First-principles data

* Ca$_2$CdNi$_2$ (#71): PET-OMat-S (machine-learned potential) lowest optical phonon at the zone centre (negative if imaginary) 99.12 cm⁻¹
* GaAl4As4Sb (I-4m2): GFN1-xTB (tight binding) lowest optical phonon at the zone centre (negative if imaginary) -31.34 cm⁻¹